First-principles data

[DFT-r2SCAN] LiCaNi₂N₂ (P-4m2): E_form = -0.48 eV per atom